DFT results

According to DFT-r2SCAN, a V_Mg[0] center in orthorhombic Ba3CaMg [Cmcm] (30-atom cell, chemical potentials of the pure elements) has a defect formation energy of 0.7 eV.

According to DFT-HSE06, a neutral H interstitial in Y2Sc4Ge3O2 [I4/mmm] (33-atom cell, from the pure elements) (remark: doubtful: it includes the strain energy of another functional's geometry) has a defect formation energy of -0.6 eV.

According to DFT-r2SCAN, a Ca_Se[0] center (next to 3 Ca and 3 La) in rhombohedral Ca3La5Se8 [R-3m] (32-atom cell, chemical potentials of the pure elements) has a defect formation energy of 7.4 eV.

At the PET-OMat-S+D3(BJ) (machine-learned potential) level, a V_P[0] center (next to 3 Ag, 1 Cd and 3 La) in trigonal LaAgCdP2 [P3m1] (45-atom cell, chemical potentials of the pure elements) shows a defect formation energy of 2.1 eV.

At the MACE-MPA-0 (machine-learned potential) level, a V_Sc[0] center in cubic Sc2IrAl [Fm-3m] (32-atom cell, chemical potentials of the pure elements) shows a defect formation energy of 0.2 eV.

According to DFT-PBEsol, a neutral Ni vacancy (4-fold site) in SrNi2Sb2 [P4/nmm] (30-atom cell, from the pure elements) has a defect formation energy of 0.4 eV.

According to DFT-r2SCAN, a neutral S-on-Se antisite in W3VS6Se2 [Imm2] (24-atom cell, from the pure elements) (remark: doubtful: it includes the strain energy of another functional's geometry) has a defect formation energy of -0.5 eV.

According to DFT-r2SCAN, a Li_i[0] center in cubic Ca6GeO8 [Fm-3m] (30-atom cell, chemical potentials of the pure elements) has a defect formation energy of -0.2 eV.

At the DFT-r2SCAN level, a C_i[0] center in rhombohedral LaZrN2 [R-3m] (28-atom cell, chemical potentials of the pure elements) shows a defect formation energy of 3.2 eV.

At the DFT-PBEsol level, a V_S[0] center (site 2 of 6) in monoclinic ordered Hg0.5Zn0.5S [Pm] (24-atom cell, chemical potentials of the pure elements) shows a defect formation energy of 1.4 eV.

According to DFT-PBEsol, a V_Zn[0] center (site 3 of 3) in rhombohedral Cd5Zn3SSe7 [R3m] (48-atom cell, chemical potentials of the pure elements) has a defect formation energy of 3.4 eV.

According to DFT-r2SCAN, a neutral N vacancy (site 2 of 4) in Y4Sc3InN8 [P2/m] (32-atom cell, from the pure elements) has a defect formation energy of 4.1 eV.

At the MACE-MPA-0 (machine-learned potential) level, a V_In[0] center in tetragonal Nb5In [P4/mmm] (24-atom supercell, In-rich conditions) shows a defect formation energy of 2.4 eV.

At the DFT-HSE06 level, a neutral N interstitial in Ti5Si [R32] (24-atom cell, Ti-rich) (remark: doubtful: it includes the strain energy of another functional's geometry) shows a defect formation energy of -2.2 eV.

According to DFT (LDA), a V_N[0] center (next to 6 Zr) in hexagonal ordered Hf0.25Zr0.75N [P-6m2] (32-atom cell, chemical potentials of the pure elements) (remark: doubtful: it includes the strain energy of another functional's geometry) has a defect formation energy of 4.6 eV.

According to rMS-RPBEl, a Ca_i[0] center in trigonal CaPt6B2 [P-31m] (27-atom cell, chemical potentials of the pure elements) (remark: doubtful: it includes the strain energy of another functional's geometry) has a defect formation energy of -2.5 eV.

According to r²SCAN+D3(BJ), a V_Se[0] center (site 1 of 5) in trigonal Ti2Pt2Se5Te3 [P3m1] (36-atom cell, chemical potentials of the pure elements) (remark: doubtful: it includes the strain energy of another functional's geometry) has a defect formation energy of 1.7 eV.

At the DFT-HSE06 level, a v_O[0] center (site 2 of 2) in orthorhombic Mg2VO3 [Immm] (48-atom cell, chemical potentials of the pure elements) (remark: doubtful: it includes the strain energy of another functional's geometry) shows a defect formation energy of 6.2 eV.

At the SevenNet-0 (machine-learned potential) level, a neutral P interstitial in Mo2P3 [P-6m2] (35-atom cell, P-rich) shows a defect formation energy of 0.6 eV.

According to PET-OMat-S (machine-learned potential), a V_In[0] center (next to 1 In, 2 S and 1 Se) in a sheet of ordered InSe0.5S0.5 (32-atom cell, chemical potentials of the pure elements) has a defect formation energy of 2.0 eV.

According to mBEEF, a V_Zn[0] center (site 1 of 4) in orthorhombic Cd4Zn4Se7Te [Pmm2] (32-atom cell, chemical potentials of the pure elements) (remark: doubtful: it includes the strain energy of another functional's geometry) has a defect formation energy of 3.5 eV.

At the DFT-PBEsol level, a neutral Al vacancy in Zr5AlSn2 [C2/c] (32-atom cell, from the pure elements) shows a defect formation energy of 3.6 eV.

At the TM level, an As_i[0] center in tetragonal In7P2As2Sb3 [I-4m2] (28-atom cell, chemical potentials of the pure elements) (remark: doubtful: it includes the strain energy of another functional's geometry) shows a defect formation energy of 1.7 eV.

According to DFT-r2SCAN, a Se_S[0] center (site 3 of 3) in hexagonal W3MoS6Se2 [P-6m2] (36-atom cell, chemical potentials of the pure elements) (remark: doubtful: it includes the strain energy of another functional's geometry) has a defect formation energy of 0.4 eV.